First-principles data

compound	symmetry	functional	remark	energy of mixing from Ta2Co3Al3 and Ta2Ir3Al3 in the P-4m2 structure [meV/atom]
Al<sub>6</sub>Co<sub>5</sub>IrTa<sub>4</sub>	Fmm2, no. 42	SOGGA	doubtful: it includes the strain energy of another functional's geometry	2.864